Simulation summary

Compound, Space group, System, Theory, Remark, Result, lab value
TbNi2Al3, P6/mmm, -, DFT-r2SCAN, -, ρ(300 K) 19.5 uOhm cm, -
HfTa4C4, No. 87, -, DFT-r2SCAN, -, volume per atom 12.5 Å3/atom, -
HfW6O14, P3, -, r²SCAN+U, -, density 10.76 g/cc, -
BaCu2SiTe4, P3121, -, r²SCAN+rVV10, -, bulk modulus 41 GPa, -
Mg2MnAu3Sb3, No. 44, temperature: 300, "Boltzmann equation in PET-OMat, on a structure that the potential relaxed and DFT didn't", "without scattering by electrons or spins; metallic, and in good metals electrons carry most of the heat; the lattice part leaves out scattering by electrons, so may be too high", "MLIP-BTE ⟨κ_lat⟩ at 300 K 2.16 W m-1 K-1; lattice thermal conductivity along the most conductive direction at 300 K from the Boltzmann transport equation with a machine-learned potential 2.28 W m-1 K-1; lattice contribution to the thermal conductivity at 300 K, minimized over direction (Boltzmann equation, ML interatomic potential) 1.93 W m-1 K-1; ratio of κL along the most conductive direction to that along the least conductive at 300 K (Boltzmann transport, ML interatomic potential) 1.18; MLIP-BTE average κ_lat at 300 K with no isotope scattering 2.16 W m-1 K-1; κ_lat (a axis, 300 K, MLIP-BTE) 2.27 W m-1 K-1", -
CoNiSi4, No. 123, -, DFT-r2SCAN, -, volume per atom 12.6 Å3/atom, -
MoO3-II, No. 11, -, "a model fitted to full electron-phonon transport (PBEsol, on bands fitted to HSE06's)", -, optimal orientation-averaged p-type S²σ from a model fitted to full e-ph matrix elements 8.8 μW/(cm K²), -
greenockite (CdS), -, -, DFT-r2SCAN, -, modulus of elasticity in shear 17 GPa; Young's modulus E 47 GPa, "shear modulus 15 GPa (hexagonal, 293 K, polycrystal average from single-crystal data), Young's modulus 42 GPa (hexagonal, 293 K, polycrystal average from single-crystal data)"
SiC, No. 184, -, DFT-r2SCAN, -, magnetic moment per atom 0.00 μ_B/atom, -
CrWO4, No. 65, -, r²SCAN+U, -, density 7.76 g/cc; formation energy with respect to competing phases -28 meV/atom, -
NbOsSn, No. 216, -, anisotropic Eliashberg theory in r²SCAN, -, anisotropic Migdal–Eliashberg critical temperature Tc calculated with r²SCAN 12.0 K, -
BaAl2Si2, No. 62, -, r²SCAN+rVV10, -, bulk modulus 64 GPa, -
LiHf2N3 (010), No. 71, -, DFT-r2SCAN, -, ionization energy 4.28 eV, -
KNiO2, P-3m1, -, r²SCAN+U, the magnetic order is undecided, maximum on-site magnetic moment 0.82 μ_B; net magnetization 0.18 T; min(E_non-FM) − EFM -0.5 meV per magnetic atom, -
Bi2PTe3Br3, No. 157, -, HSE06 with spin-orbit coupling, -, "single-axis share of the spin texture at the conduction band minimum in HSE06 50 %; HSE06 spin-splitting energy ΔE at the CBM 101 meV; Eg (HSE06+SOC) 0.59 eV; uniaxial share of the spin texture around the valence band maximum, calculated with HSE06 50 %; VB-edge spin splitting Δv from HSE06 153 meV; coefficient of the k-linear term in the valence-band-edge spin splitting calculated with HSE06 1.89 eV Å", -
CoIr2SeS3, No. 166, -, r²SCAN+rVV10, -, E_form -0.45 eV per atom, -